Calculated properties

When Hg4ZnSeTe4 [R3m] is calculated with SevenNet-l3i5 (machine-learned potential), the volume is 34.2 Å³/atom.